We ran PBEsol on r2SCAN+rVV10 geometries on a substrate-free HfO2 film 8 cation layers thick, cut parallel to the (-101) plane of the monoclinic P21/c crystal (in-plane lattice relaxed, with areas as cut, bare) (remark: not checked against measurements) and found that its specific surface energy (mean of both faces) is 1.41 J m-2, its ΔE vs. bulk monoclinic (P21/c) is 382.0 meV per cation and its absolute vacuum-level difference between the two surfaces is 0.00 eV.